DFT results

crystal	space group	case	theory	remark	ΔHf [eV per atom]
GdWO4Cl	C2/m	-	PBE+U	-	-2.7
TiPt₂PdSi₄	Pm, monoclinic	-	DFT-r2SCAN	-	-0.6
WZrTiS₆	-	atomically thin sheet	DFT-r2SCAN	doubtful: it includes the strain energy of another functional's geometry	-1.2
NbSn₂S₃Se₃	P3m1, trigonal	-	DFT (LDA)	doubtful: it includes the strain energy of another functional's geometry	-0.6
WNi	R3̄m, rhombohedral	-	DFT (LDA)	-	0.2
Ba₂SnPbO₆	P4/mmm, tetragonal	-	DFT-r2SCAN	-	-2.2
GaB₃N₂P₂	P3m1, trigonal	-	DFT-PBEsol	-	-0.3
Ca₈ZnCuO₁₀	R3̄m, rhombohedral	-	MACE-MPA-0 (machine-learned potential)	-	-2.6
CoZnSe₂	Cm, monoclinic	-	DFT-PBEsol	-	-0.3
Sc₂YAlO₆	R3, rhombohedral	-	DFT-PBEsol	doubtful: it includes the strain energy of another functional's geometry	-3.4
TaNbCN	Pm, monoclinic	-	DFT-r2SCAN	-	-0.5
HfZrGe2O8	I-4	-	MS2	doubtful: it includes the strain energy of another functional's geometry	-2.6
Tm₂Pt₇Ni₂Ge₃	C2/c, monoclinic	-	DFT-PBE	-	-0.7
Ge₃Pb₅O₈	Imm2, orthorhombic	-	SevenNet-0 (machine-learned potential)	doubtful: it relaxed to a cell whose proportions differ from the given one's by over 8%	-1.2
SbGaNAs	Pmm2, orthorhombic	-	PBE+D3(BJ)	-	0.2
copper antimony ditelluride (CuSbTe₂)	R3̄m, rhombohedral	-	r²SCAN+SOC	-	0.0
ordered RuGe₀.₁₂₅Si₀.₈₇₅	Cm, monoclinic	-	DFT-r2SCAN	doubtful: it includes the strain energy of another functional's geometry	-0.5
CoNi₂RhAl₄	Pmmm, orthorhombic	-	SevenNet-l3i5 (machine-learned potential)	-	-0.8
BeMg3Hg3S7	R3m	-	DFT-PBE	-	-0.8
Lu₄GaNbO₁₀	Cc, monoclinic	-	DFT-PBE	-	-3.0
PbSrF₄	R3̄m, rhombohedral	-	PET-MAD-S 1.6 (machine-learned potential)	-	-3.4
ordered PbZr₀.₅Hf₀.₅O₃	Cm, monoclinic	-	DFT-PBE	-	-2.5
W2MoS9	Cmmm	-	DFT-PBE	-	-0.1
BiVTe₄	P2/m, monoclinic	-	MACE-MPA-0 (machine-learned potential)	doubtful: it includes the strain energy of another functional's geometry	-0.2